Computed values

Formula; System; Theory; Remark; Result
HfO2(001) (monoclinic, clean surface); "O atom (in C6H15O3Si; bonded to C and Si) of reacted Si(OEt)4 (split into C6H15O3Si (on Hf and O) and C2H5O (on Hf)), 0.95 nm⁻² coverage"; r²SCAN+rVV10; "the surface is metastable, as it has a lower form; other products may be lower"; "interatomic distance between bonded O and C atoms 1.45 Å; interatomic distance between bonded O and Si atoms 1.61 Å; vertical distance above the highest heavy atom of the adsorbate-free surface 2.7 Å"
amorphous SiO2 surface at a coverage of 4.1 Si-CH3 groups per nm²; "O atom (in C12H28HfO4; bonded to C and Hf; one of 3 alike) of reacted Hf(OiPr)4 (split into C9H21HfO3 (on O) and C3H7O (on Si)), 0.34 nm⁻² coverage"; r²SCAN+rVV10; "one small patch, and a learned potential made the glass; other products may be lower"; "interatomic distance between bonded O and C atoms 1.41 Å; interatomic distance between bonded O and Hf atoms 1.95 Å; vertical distance above the highest heavy atom of the adsorbate-free surface 2.1 Å"